When MnV2Te4 (Fd-3m) is calculated with r2SCAN+rVV10, the ΔH_f is -0.51 eV per atom.
We ran r2SCAN+rVV10 on Tl2InGaSe4 (I-4) and found that its ΔH_f is -0.61 eV per atom.
We ran r2SCAN+rVV10 on K3Nd2SmSe6 (C2/m) and found that its ΔH_f is -2.04 eV per atom.
When La3Cu4Si4 (Immm) is calculated with r²SCAN, the ΔH_f is -0.65 eV per atom.
We ran r²SCAN on Ra2LaPtO6 (Fm-3m) and found that its ΔH_f is -2.37 eV per atom.
When Pd7Cu3 (C2/m) is calculated with r²SCAN, the ΔH_f is -0.07 eV per atom.
When indium oxide fluoride (Pbcm) is calculated with r²SCAN, the ΔH_f is -2.27 eV per atom.
When BiIBr4 (C2/c) is calculated with r2SCAN+rVV10, the ΔH_f is -0.52 eV per atom.
When CaSc2PaS6 (R3) is calculated with r²SCAN, the ΔH_f is -2.11 eV per atom.
When CePuPS (R3m) is calculated with r²SCAN, the ΔH_f is -1.95 eV per atom.
When Ca3Pt4Ga7 (C2/m) is calculated with r²SCAN, the ΔH_f is -0.83 eV per atom.
When La7Sb (Fm-3m) is calculated with r²SCAN, the ΔH_f is -0.32 eV per atom.
We ran r²SCAN on HfMoGa6 (P4/mmm) and found that its ΔH_f is -0.25 eV per atom.
We ran r2SCAN+rVV10 on C8H16HgN6S2 (C2/c) and found that its ΔH_f is -0.07 eV per atom.
When BaPdO3 (P63/mmc) is calculated with r²SCAN, the ΔH_f is -1.64 eV per atom.
When Mg2V(PO4)(P2O7) (P2_1/c) is calculated with r2SCAN+U, the ΔH_f is -2.69 eV per atom.